Simulation summary

Crystal, Space group, System, Method, Result
LuCuO2, No. 194, temperature: 300, DFT (r2SCAN), "4-phonon to total scattering rate ratio for heat-carrying modes (phonon BTE, r2SCAN, 300 K) 11 %; Λ50 at room temperature (phonon BTE, r2SCAN) 173.8 nm"
Ce3SnC, No. 221, -, r2SCAN+rVV10, volume 24.8 Å³/atom
MgScON, No. 123, temperature: 300, "Boltzmann equation in PET-MAD, on a structure that the potential relaxed and DFT didn't", "directionally averaged lattice contribution to the thermal conductivity at room temperature (MLFF + BTE) 27.02 W/mK; phonon thermal conductivity in the direction of highest conductivity at room temperature from Boltzmann transport calculations with an ML potential 27.78 W/mK; lowest principal lattice thermal conductivity (LTC) at room temperature from a phonon BTE calculation with a machine learning potential (MLP) 25.49 W/mK; ratio of κL along the most conductive direction to that along the least conductive at room temperature (Boltzmann transport, ML interatomic potential) 1.09; MLIP-BTE average κ_lat at room temperature with no isotope scattering 27.61 W/mK; mean relative phonon linewidth at room temperature (BTE, machine-learning potential) 1.4 %"
PdGeSe, No. 198, -, r2SCAN+rVV10, ΔE vs. competing phases 28 meV atom⁻¹